DFT results

monoclinic ZnIrZr<sub>2</sub> [P2<sub>1</sub>/m, No. 11] by r²SCAN => n(Zr 4d) per atom summed over filled states 3.2, centre of gravity of the occupied Zr 4d states with respect to the Fermi energy -2.29 eV, n(Ir 5d) per atom summed over filled states 8.0, centre of gravity of the occupied Ir 5d states with respect to the Fermi energy -3.26 eV, n(Zn 3d) per atom summed over filled states 9.9, centre of gravity of the occupied Zn 3d states with respect to the Fermi energy -7.43 eV
CdNiGa4O8 [R3m] by r2SCAN+U => energy above the convex hull 51 meV per atom, D<sub>calc</sub> 6.34 g/cc